DFT results

Calculations on PbNa2Br4 [Cmmm] with r²SCAN + SOC yield a SOC-corrected r2SCAN band gap of 3.09 eV. Calculations on C10H20O2Si [P-1] with r²SCAN + SOC yield a SOC-corrected r2SCAN band gap of 5.80 eV. With r²SCAN + SOC, we obtain for ScBaLiTe3 [Cmcm] a SOC-corrected r2SCAN band gap of 0.65 eV. With r²SCAN + SOC, we obtain for NaLaTeS [R-3m] a SOC-corrected r2SCAN band gap of 2.42 eV. Calculations on RbLuN4H8 [C2/c] with r²SCAN + SOC yield a SOC-corrected r2SCAN band gap of 2.99 eV. Calculations on P2SeO7 [Pa-3] with r²SCAN + SOC yield a SOC-corrected r2SCAN band gap of 3.79 eV. With r²SCAN + SOC, we obtain for C30H26F8S2 [P-1] a SOC-corrected r2SCAN band gap of 2.26 eV. With r²SCAN + SOC, we obtain for YPbLiF6 [P-31c] a SOC-corrected r2SCAN band gap of 5.22 eV. Calculations on RbAs4O6F [P6/mmm] with r²SCAN + SOC yield a SOC-corrected r2SCAN band gap of 3.75 eV. With r²SCAN + SOC, we obtain for PdHg2Tl2Cl8 [C2/m] a SOC-corrected r2SCAN band gap of 1.78 eV. Calculations on C13H15ClN4O3 [P1] with r²SCAN + SOC yield a SOC-corrected r2SCAN band gap of 3.44 eV. Calculations on Sn2GeS4 [P21/c] with r²SCAN + SOC yield a SOC-corrected r2SCAN band gap of 1.70 eV. Calculations on Li6Te2S [I4/mmm] with r²SCAN + SOC yield a SOC-corrected r2SCAN band gap of 2.72 eV. Calculations on ScSeO4 [Pc] with r²SCAN + SOC yield a SOC-corrected r2SCAN band gap of 3.76 eV. With r²SCAN + SOC, we obtain for Ag(HF2)F2 [Cmcm] a SOC-corrected r2SCAN band gap of 1.41 eV. Calculations on CeK3Br7 [Cm] with r²SCAN + SOC yield a SOC-corrected r2SCAN band gap of 0.51 eV.